We ran r2SCAN+rVV10 on Fm-3m NaCl(100) on P21/m ZrS3(001) and found that its interfacial work of separation is 0.209 J/m^2, its d_min (film–substrate) is 3.35 angstrom and its interface dipole is 0.00114 eV.

We ran r2SCAN+rVV10 on Fm-3m Li2O(111) on 6H SiC(0001)B and found that its interfacial work of separation is 2.27 J/m^2, its d_min (film–substrate) is 1.65 angstrom and its interface dipole is -3.07 eV.

When Fm-3m TiC(100)/P21/m MoTe2(001) is calculated with r2SCAN+rVV10, the interfacial work of separation is 0.579 J/m^2, the d_min (film–substrate) is 2.87 angstrom and the V_CPD is -0.185 eV.

We ran r2SCAN+rVV10 on P63/mmc La(0001)/Pm-3n Nb3Ge(111) and found that its interfacial work of separation is 2.86 J/m^2, its d_min (film–substrate) is 2.95 angstrom and its V_CPD is -0.564 eV.

We ran r2SCAN+rVV10 on P63/mmc K3Sb(10-10)/Fm-3m RbH(110), fit 3 and found that its interfacial work of separation is 0.297 J/m^2, its d_min (film–substrate) is 2.66 angstrom and its interface dipole is 0.481 eV.

When Pm-3m NiAl(110) on Cmcm TaB(010) is calculated with r2SCAN+rVV10, the interfacial work of separation is 4.34 J/m^2, the d_min (film–substrate) is 2.13 angstrom and the V_CPD is 0.494 eV.

We ran r2SCAN+rVV10 on Fm-3m KCl(100)/I4/mmm Sr2TiO4(001) and found that its interfacial work of separation is 0.297 J/m^2, its d_min (film–substrate) is 2.75 angstrom and its interface dipole is 0.0321 eV.

We ran r2SCAN+rVV10 on Fm-3m Al(110)/Cmce LaOS(111) (remark: this method failed a lab check: work of separation) and found that its interfacial work of separation is 1.35 J/m^2.

We ran r2SCAN+rVV10 on I-42d ZnGeP2(100)/I-42d CaGeN2(001) and found that its interfacial work of separation is 1.80 J/m^2, its d_min (film–substrate) is 1.67 angstrom and its interface dipole is 1.70 eV.

We ran r2SCAN+rVV10 on Fm-3m SrF2(110)/Pna21 ZnCl2(010) and found that its interfacial work of separation is 0.640 J/m^2, its d_min (film–substrate) is 1.96 angstrom and its interface dipole is -2.90 eV.

We ran r2SCAN+rVV10 on F-43m ZnTe(110)/Pbcn MgTe2O5(001) and found that its interfacial work of separation is 0.216 J/m^2, its d_min (film–substrate) is 2.06 angstrom and its interface dipole is 0.787 eV.

We ran r2SCAN+rVV10 on P63/mmc Co(10-11) on Fm-3m CaO(100) (remark: this method failed a lab check: work of separation) and found that its interfacial work of separation is 1.06 J/m^2.

When Pm-3m BaMoO3(110)/F-43m SiGe(110) is calculated with r2SCAN+rVV10 (remark: this method failed a lab check: work of separation), the interfacial work of separation is 1.97 J/m^2.

When LiF(001) covered by Pd(111) is calculated with r2SCAN+rVV10 (remark: this method failed a lab check: a work of adhesion's change between two substrates), the interfacial work of separation is 0.490 J/m^2, the work of adhesion (lesser of the work of separation and twice the metal surface energy) is 0.492 J/m^2 and the θc is 138 °.

We ran r2SCAN+rVV10 on Fm-3m Al(111) on Pm-3m TmTl(110) and found that its interfacial work of separation is 1.79 J/m^2, its d_min (film–substrate) is 2.82 angstrom and its V_CPD is 0.239 eV.

When Fm-3m RbI(110)/Pnma BaI2(100), fit 2 is calculated with r2SCAN+rVV10, the interfacial work of separation is 0.289 J/m^2, the d_min (film–substrate) is 3.57 angstrom and the interface dipole is -1.04 eV.